1. Zr3Pd4BiAs3 (I222): PET-OMAD-S (machine-learned potential) heat of formation -0.64 eV per atom
2. D019 Mg3Y (P63/mmc): vdW-DF-cx theoretical bandgap 0.00 eV
3. TiMo₂TaSi₄ (#25): HISS V/N 14.5 A^3/atom
4. Y₂Pt₂Sn (#71): AM05 heat of formation -1.07 eV per atom
5. MgHfN2 (I41/amd), +3.6% uniaxial strain along [100], other dimensions held: HSE06 theoretical Eg (direct) 1.771 eV
6. TiSi₃C₄ (#25): LDA hole effective mass (harmonic mean over directions) 1.070 m_e
7. CaIn2Zn2 (Fmmm): r2SCAN+rVV10 density of electronic states g(E) within roughly 0.4 eV on either side of the Fermi level 0.361 states/eV per atom
8. LuPd₂Si₂ (#139): MS2 (remark: doubtful: it includes the strain energy of another functional's geometry) heat of formation -0.81 eV per atom